Simulation summary

We ran SCAN0 on AlBP2 (P3m1) (+2% uniaxial strain along [11-20]) and found that its theoretical smallest valence-to-conduction band gap at the same k-point is 2.825 eV. When Li2Ba2ZrS5 (#12) (+1% biaxial strain in the (001) plane, other dimensions held) is calculated with HSE06, the theoretical smallest valence-to-conduction band gap at the same k-point is 2.238 eV. When V2MoO8 (#35) (+2% uniaxial strain along [100]) is calculated with DD-r2SCANH, the theoretical smallest valence-to-conduction band gap at the same k-point is 2.969 eV. When ZnAl2SnAs4 (I-42m) is calculated with HSE06, the theoretical smallest valence-to-conduction band gap at the same k-point is 1.607 eV. We ran HISS on CsYIn2Br6 (#146) and found that its theoretical smallest valence-to-conduction band gap at the same k-point is 4.325 eV, its reciprocal of the direction-averaged inverse hole effective mass is 1.018 m₀, its VRH shear modulus G is 1.87 GPa, its E_Hill is 5.31 GPa, its elastic stiffness coefficient c11 is 16.25 GPa and its elastic stiffness coefficient c12 is 14.38 GPa. When Ga2S2Se (#9) (-1% biaxial strain in the (001) plane) is calculated with Hartree-Fock, the theoretical smallest valence-to-conduction band gap at the same k-point is 9.193 eV. We ran WC on RbMgAuSe2 (#67) and found that its theoretical smallest valence-to-conduction band gap at the same k-point is 1.987 eV. We ran HISS+SOC on kesterite Cu2ZnGeTe4 (-2% uniaxial strain along [100]) and found that its theoretical smallest valence-to-conduction band gap at the same k-point is 0.959 eV, its energy difference ΔE with respect to the unstrained lattice is 1.640 meV per atom and its σ_uniaxial (tensile > 0) is -0.950 GPa. We ran LDA on BaIn2PbCl6 (#146) and found that its theoretical smallest valence-to-conduction band gap at the same k-point is 3.015 eV. We ran HSE06 on BaPb2V6O18 (#5) (+1.5% shear strain between [001] and [010]) and found that its theoretical smallest valence-to-conduction band gap at the same k-point is 4.155 eV, its energy difference ΔE with respect to the unstrained lattice is 0.203 meV per atom and its shear stress τ is 0.283 GPa. When Rb2GeF2Cl4 (#139) is calculated with DD-RSH-CAM, the theoretical smallest valence-to-conduction band gap at the same k-point is 7.183 eV. When PN2Br5 (P1) is calculated with DD-RSH-CAM, the theoretical smallest valence-to-conduction band gap at the same k-point is 3.206 eV. We ran HSE06+D3(BJ) on zirconium trisulfide (#11) (+2.25% uniaxial strain along [100], other dimensions held) and found that its theoretical smallest valence-to-conduction band gap at the same k-point is 2.003 eV, its energy difference ΔE with respect to the unstrained lattice is 3.494 meV per atom and its σ_uniaxial (tensile > 0) is 2.575 GPa. Experimentally, unstrained ZrS3 (ZrSe3 type, P21/m) has a smallest direct gap of 2.57 eV (single crystal, E perpendicular to b, optical absorption). We ran TASK on GeTiO4 (#65) (on the lattice of GeSiO4) and found that its theoretical smallest valence-to-conduction band gap at the same k-point is 2.456 eV. When BaAg2SiTe3Se (#8) is calculated with HSE06, the theoretical smallest valence-to-conduction band gap at the same k-point is 1.155 eV. When BaAgSeF (#129) is calculated with LDA, the theoretical smallest valence-to-conduction band gap at the same k-point is 1.281 eV. We ran r2SCAN+D3(BJ) on CdI2-type silicon disulfide (+2.25% uniaxial strain along [11-20]) and found that its theoretical smallest valence-to-conduction band gap at the same k-point is 2.273 eV. We ran HSE06+D3 on Pb2CdI6 (#162) (-1.5% biaxial strain in the (0001) plane) and found that its theoretical smallest valence-to-conduction band gap at the same k-point is 3.405 eV, its energy difference ΔE with respect to the unstrained lattice is 2.107 meV per atom and its ⟨σ∥⟩ (tension positive) is -0.520 GPa. We ran r2SCAN0 on GeSi9 (Imm2) and found that its theoretical smallest valence-to-conduction band gap at the same k-point is 2.144 eV. We ran DD-RSH-CAM on sodium dihydrogen phosphide (#44) and found that its theoretical smallest valence-to-conduction band gap at the same k-point is 3.683 eV. When Au2MgSiS4 (#31) is calculated with vdW-DF-cx, the theoretical smallest valence-to-conduction band gap at the same k-point is 1.847 eV. When LiLuPdSn (#216) is calculated with r2SCAN, the theoretical smallest valence-to-conduction band gap at the same k-point is 0.976 eV. When Cs5CuSb2 (#166) is calculated with TASK, the theoretical smallest valence-to-conduction band gap at the same k-point is 2.228 eV. We ran r2SCAN on In2Ga4AlP7 (#44) (-2% uniaxial strain along [100]) and found that its theoretical smallest valence-to-conduction band gap at the same k-point is 1.628 eV.